Cd-doped AlSb (F-43m, 2.7×10²⁰ cm⁻³, 1.56% of Al sites substituted), periodic array of neutral dopants, at the undoped r2SCAN+rVV10 lattice, no spin-orbit coupling | LAK on r²SCAN geometries (remark: the same calculation in HSE06 missed its lab check) | optical effective mass of holes m*_opt 0.449 mₑ | unscreened Drude plasma energy 0.907 eV
2H-WSe2 (P63/mmc) substitutionally doped with phosphorus to 3.2×10²⁰ cm⁻³ (1% of the selenium sites), bulk layered crystal, periodic array of neutral dopants, at the undoped r2SCAN+rVV10 lattice, no spin-orbit coupling | TASK on r²SCAN+rVV10 geometries (remark: the same calculation in HSE06 missed its lab check; the mass is rough, as the band is strongly mixed; the sampled k-points may miss some valleys) | optical effective mass of holes m*_opt 0.910 mₑ | unscreened Drude plasma energy 0.699 eV
2H-WS2 (P63/mmc) substitutionally doped with nitrogen to 3.7×10²⁰ cm⁻³ (1% of the sulfur sites), bulk layered crystal, periodic array of neutral dopants, at the undoped r2SCAN+rVV10 lattice, no spin-orbit coupling | r²SCAN on r²SCAN+rVV10 geometries (remark: the same calculation in HSE06 missed its lab check; the mass is rough, as the band is strongly mixed) | optical effective mass of holes m*_opt 0.867 mₑ | unscreened Drude plasma energy 0.765 eV
2H-MoS2 (P63/mmc) substitutionally doped with antimony to 3.7×10²⁰ cm⁻³ (1% of the sulfur sites), bulk layered crystal, periodic array of neutral dopants, at the undoped r2SCAN+rVV10 lattice, no spin-orbit coupling | LAK on r²SCAN+rVV10 geometries (remark: the same calculation in HSE06 missed its lab check) | optical effective mass of holes m*_opt 0.843 mₑ | unscreened Drude plasma energy 0.777 eV
Cd-doped InAlP2 (P-4m2, 1.4×10²¹ cm⁻³, 12.5% of Al sites substituted), ordered alloy, periodic array of neutral dopants, at the undoped r2SCAN lattice, no spin-orbit coupling | LAK on r²SCAN geometries (remark: the same calculation in HSE06 missed its lab check; the band is ill-defined at some k-points; the mass is rough, as the band is strongly mixed) | optical effective mass of holes m*_opt 0.715 mₑ | unscreened Drude plasma energy 1.62 eV
crystalline germanium (Fd-3m) doped to 1.4×10²¹ cm⁻³ with substitutional zinc (3.12 atomic percent), periodic array of neutral dopants, at the undoped r2SCAN lattice, no spin-orbit coupling, conduction band edge taken at L | HSE06 on r²SCAN geometries (remark: this method missed its lab check; the mass is rough, as the band is strongly mixed) | optical effective mass of holes m*_opt 0.354 mₑ | unscreened Drude plasma energy 3.26 eV
2H-MoSe2 (P63/mmc) substitutionally doped with antimony to 6.7×10²⁰ cm⁻³ (2.08% of the selenium sites), bulk layered crystal, periodic array of neutral dopants, at the undoped r2SCAN+rVV10 lattice, no spin-orbit coupling | HSE06 on r²SCAN+rVV10 geometries (remark: this method missed its lab check; the sampled k-points may miss some valleys) | optical effective mass of holes m*_opt 0.986 mₑ | unscreened Drude plasma energy 0.970 eV
AlP (F-43m) with Zn on 1.56% of the Al sites (3.8×10²⁰ cm⁻³), periodic array of neutral dopants, at the undoped r2SCAN lattice, no spin-orbit coupling | LAK on r²SCAN geometries (remark: the same calculation in HSE06 missed its lab check) | optical effective mass of holes m*_opt 0.769 mₑ | unscreened Drude plasma energy 0.826 eV